Calculated properties

h-boron nitride, vacancy–vacancy complex (V_B–V_N), at the measured lattice, charge -1, spin 1/2, about C2v symmetry, nucleus: N with 3 B at 1.43 to 1.47 Å, 2.49 Å from the atom with the most spin, mean of 2 alike by r2SCAN on HSE06 geometries -> ¹⁴N quadrupole coupling constant e²qQ/h -0.08 MHz, ∫(ρ↑ − ρ↓) dV over the atom's Voronoi cell 0.019 electrons
amorphous SiO2 with 2.1 OSiMe3 and 2.1 OH per nm², recoil ejection of CH3 from the surface, one run with CH3 recoiling as a unit at an initial 4.962 eV along the outward normal, bound to the surface by 1 C–Si bond, its C starting 0.92 Å below the uppermost atom, 1.45 nm² supercell at 0 K by r2SCAN molecular dynamics (remark: a learned potential made the glass) -> CH3 center-of-mass kinetic energy along the surface normal at 6.7 fs 3.99 eV, CH3 center-of-mass kinetic energy along the surface normal at 14.48 fs 2.49 eV, CH3 center-of-mass kinetic energy along the surface normal at 25.83 fs 1.15 eV, CH3 center-of-mass kinetic energy along the surface normal at 40.74 fs 0.54 eV, CH3 center-of-mass kinetic energy along the surface normal at 63.24 fs 0.26 eV
NH adsorbed on the clean Mo(110) surface, not dissociated, surface concentration 0.89E14 cm-2 by rev-vdW-DF2 -> min. d(N–Mo), adsorbate N to surface Mo 2.09 Å
orthorhombic Hf0.5Zr0.5O2(100) on amorphous Al2O3, mean line of the regular O atoms inside the orthorhombic Hf0.5Zr0.5O2 in a stack by PBEsol ΔSCF on HSE06 geometries (remark: one small model of the interface; the alloy is an ordered stand-in) -> core-level O 1s binding energy (from the valence band maximum of orthorhombic Hf0.5Zr0.5O2, calibrated to one measured line) 528.40 eV
bare W(110), reaction [C4H10O3P]H* + Hf(OtBu)4 → [C4H10O3P]Hf(OtBu)3* + tBuOH (Hf(OtBu)4 = tetrakis(tert-butoxo)hafnium) at a full inhibitor layer of butylphosphonic acid (bound by BuPO3H2 → PC4H10O3* + ½ H2; 5.4 per nm²), less one molecule per cell,, 1.48 nm² cell, gas at 10 Pa by transition-state theory on r2SCAN+rVV10 (remark: not checked against measurements; a higher saddle may lie on the way; a product has no bond to the surface, and might desorb; an inhibitor lifts off the surface, over an unknown barrier; an unconfirmed saddle; the reference layer relaxed to a lower form; with estimated vibrations) -> common logarithm of the rate coefficient for the reverse process (per second) at 250 °C 3.4
bare Cu(111) versus methylated amorphous SiO2 (a model of SiOCH), with 2.8 Si-CH3 and 1.4 OH per nm², initial uptake of pentakis(dimethylamido)tantalum after the inhibitor bis(dimethylamino)dimethylsilane (100 Pa; a full layer wherever it stays), precursor at 10 Pa by transition-state theory on rev-vdW-DF2//r2SCAN+rVV10 (no better than guessing on published processes) (remark: this method missed its lab check on sticking probabilities; first steps on ideal surfaces, not a film's selectivity; one patch of a glass that a learned potential made; the slab may have a lower form; this approach missed its lab check on selectivity; uptake on Cu(111) may be too high; uptake on SiOCH is rough) -> decadic logarithm of the uptake rate ratio r(Cu(111))/r(SiOCH) at 150 °C 11.1, decadic logarithm of the uptake rate ratio r(Cu(111))/r(SiOCH) at 250 °C 9.1, decadic logarithm of the uptake rate ratio r(Cu(111))/r(SiOCH) at 350 °C 7.6
As1 Sb3 Zr5 (space group P6_3/mcm), at the r2SCAN equilibrium geometry by r2SCAN + spin-orbit coupling -> ρ₀λ product along a (constant mean free path approximation) 23.8 ×10⁻¹⁶ Ω m², ρ₀λ product along c (constant mean free path approximation) 14.0 ×10⁻¹⁶ Ω m², constant-mean-free-path ρλ (harmonic mean over the three principal axes) 19.3 ×10⁻¹⁶ Ω m²
CO2* → CO* + O* on Rh(111) precovered with 9.9 O/nm², supercell area of 1.01 nm² by optB88-vdW//rev-vdW-DF2 (remark: not checked against measurements; the layer rearranges into a higher form than its reference, and a lower one may exist; the search may have missed a lower arrangement of the layer) -> reaction energy with each species adsorbed separately 1.46 eV
P_In defect in a free-standing InSe monolayer by HSE06 (remark: such values missed their lab check) -> (+1/+2) CTL above the VBM 0.40 eV, (+1/+2) CTL below the CBM 1.87 eV, ε(+2/+1) vs. vacuum -6.03 eV, (0/+1) CTL above the VBM 0.58 eV, (0/+1) CTL below the CBM 1.69 eV, ε(+1/0) vs. vacuum -5.85 eV
gas-phase dissociation BEtCl2⁺ → BEtCl⁺ + Cl by ωB97M-V//ωB97X-D3(BJ) (remark: not checked against measurements) -> dissociation energy at 0 K 1.42 eV
InGaZnO4 (IGZO) (space group P2/m), S-for-O substitution (S_O), Ga and Zn ordered in rows, charge +3, spin 1/2, on the O site with 3 In and 1 Zn at a mean 2.12 Å, about C1 symmetry, nucleus: Zn with 3 O at 1.85 to 1.99 Å and 1 S at 2.37 Å, 2.37 Å from the atom with the most spin by PBEsol on HSE06 geometries (remark: this charge is never the stable one; the sign means little, as η is near 1) -> zinc-67 nuclear quadrupole coupling constant (NQCC) 39.7 MHz
Si-H bond breaking by aqueous OH⁻ etchant on silicon (Si(SiH3)3-H cluster model), 3 additional explicit water molecules, 1 M etchant, associative mechanism by LC-ωPBE-D3(BJ)/SMD//B3LYP-D4 (remark: this method missed its lab check; the change with temperature is unreliable) -> log10 k (Eyring, per bond, k in s⁻¹, 80 °C, 1 M etchant) -0.3
model structure 2 for Si3N4 capped with SiO2, mean line of the regular Si atoms inside the amorphous Si3N4 in a stack by r2SCAN ΔSCF on HSE06 geometries (remark: one small model of the interface) -> Si 2p binding energy relative to the valence band maximum of amorphous Si3N4, calibrated to one measured peak 101.05 eV
SrNi12B6 (space group R-3m), r2SCAN structure by LAK + Boltzmann transport with a constant mean free path (remark: not checked against measurements) -> relative resistivity change in a transverse magnetic field (orbital effect, averaged over three axes, B times mean free path of 100 T nm) 2.4 %, relative resistivity change in a transverse magnetic field (orbital effect, averaged over three axes, B times mean free path of 1000 T nm) 48 %, orbital contribution to the longitudinal magnetoresistance at Bλ = 100 T nm, averaged over x, y and z 1.1 %, orbital contribution to the longitudinal magnetoresistance at Bλ = 1000 T nm, averaged over x, y and z 22 %
beta-gallium oxide (space group C2/m), Mg–vacancy complex (Mg_Ga–V_O), charge -1, O position with CN 3 and d(O–Ga) = 1.84–1.94 Å, plus Ga position with CN 6 and d(Ga–O) = 1.94–2.07 Å by r2SCAN (remark: such values missed their lab check) -> O 1s core-electron binding energy shift ΔCEBE referenced to defect-free bulk (initial-state model, mean of 2 atoms at a distance of 3.7 Å from the defect centre) -0.51 eV, O 1s core-electron binding energy shift ΔCEBE referenced to defect-free bulk (initial-state model, mean of 2 atoms at a distance of 3.8 Å from the defect centre) -0.51 eV
AlCl3 adsorbed on hydroxylated tetragonal SrTiO3(001), SrO-ended, with 3.3 OH that bridge two Sr and 3.3 lattice OH per nm², coverage 0.83 per nm², intact by ωB97M-V//r2SCAN+rVV10 (remark: not checked against measurements; the real surface's reconstruction is left out; counts from the monomer, though the vapour can be largely dimers; the surface is metastable, as it has a lower form) -> adsorbate binding energy E_b (more negative = stronger binding) -4.39 eV
wurtzite-structure AlN with 16.7% of its cation sites occupied by Lu, (0001) thin film, 0% epitaxial strain, one Al40Lu8N48 SQS supercell, lowest unconstrained path found for ferroelectric switching of 48 f.u. by r2SCAN+rVV10 -> volume per cation site (TS) 22.87 Å3, axial ratio c/a at the transition state 1.601, theoretical E_gap (at the transition state) 3.63 eV
a single Cu adatom on Cu(111) with W in a quarter of its top layer by PBEsol (remark: the added element's arrangement is assumed) -> d_min(adatom–Cu) at the lowest-energy adsorption site 2.31 Å, adatom z coordinate at its ground-state site, with the clean surface's topmost atom at z = 0 1.63 Å, Bader charge at the preferred adsorption site 0.00 e, adatom spin moment magnitude (Hirshfeld) at the preferred adsorption site 0.01 μ_B
hydroxylated (-111) surface of monoclinic ZrO2, with 4.5 bridging OH groups per nm², reaction Ru(tmm)(CO)3 → Ru(tmm)(CO)2* + CO (Ru(tmm)(CO)3 = tricarbonyl(trimethylenemethane)ruthenium) at a full inhibitor layer of butanal (bound by butanal + H* → C4H9O*; 3.0 per nm²), less one molecule per cell,, surface cell area 1.33 nm² by r2SCAN+rVV10 -> Bader atomic charge of the O atom taking part in the reaction, at the transition state -1.28 e, Bader atomic charge of the Ru atom taking part in the reaction, at the transition state 0.86 e, Bader atomic charge of the C atom taking part in the reaction, at the transition state 1.09 e
amorphous indium zinc oxide with an atomic In:Zn ratio of 5:1, O atom (bonded to 4 In; 3.49 Å from the defect) at interstitial H (charge -1; as a hydroxyl; nearest metals In at 2.6 Å, In at 2.7 Å, In at 2.8 Å, In at 2.9 Å and In at 2.9 Å) by HSE06 on r2SCAN geometries (remark: such values missed their lab check; a learned potential made the glass; it may ionize in a larger cell; metals trap two of the electrons, and in HSE06 such forms are almost never as stable as charge +1; includes a lasting rearrangement of the glass) -> nuclear quadrupole coupling constant C_Q of ¹⁷O 1.06 MHz
the reaction AlH(CH3)2* + RuCl2(CO)3* → AlH(CH3)2Cl* + RuCl(CO)3* on Al-terminated RuAl(100) by harmonic transition-state theory on rev-vdW-DF2 (remark: this method missed its lab check on barriers; close to its periodic image, so may depend on the cell's size; only an estimate, as no saddle converged) -> log10 of the forward reaction rate per site in s⁻¹ at unit coverages and 200 °C 11.4, log10 of the forward reaction rate per site in s⁻¹ at unit coverages and 300 °C 11.8, log10 of the forward reaction rate per site in s⁻¹ at unit coverages and 400 °C 12.0, log10 of the site-normalized backward rate constant in s⁻¹ at unit coverages, 300 °C 5.6
aqueous germanium–hydrogen bond oxidation in the GeH(SiH3)F–H cluster model of SiGe with H2O2 as the oxidant, 3 extra explicit H2O, [etchant] = 1 M, multistep oxidation pathway by r2SCAN-D4/SMD//B3LYP-D4 (remark: this method missed its lab check; in ωB97M-V/SMD it lies below a neighboring minimum, so is no barrier from that side) -> Gibbs activation energy ΔG‡ of TS1 measured from the separate reactants (2 H transfers with formation of the Ge-O bond, 25 °C) 44.0 kJ mol⁻¹
electron-impact ion-pair formation from gas-phase BHF giving BH⁺ and F⁻ by CCSD(T)//ωB97X-D3(BJ) (remark: not checked against measurements) -> thermochemical threshold at 0 K 12.64 eV
adsorbed NH3 on β-phase Mo2N(001) with a mixed Mo–N termination by detailed balance with unit sticking on rev-vdW-DF2 (remark: this method missed its lab check on binding energies; the program warned about an electronic state) -> common logarithm of the desorption rate coefficient k_des in s⁻¹ at 200 °C 2.6, common logarithm of the desorption rate coefficient k_des in s⁻¹ at 300 °C 4.8, common logarithm of the desorption rate coefficient k_des in s⁻¹ at 400 °C 6.3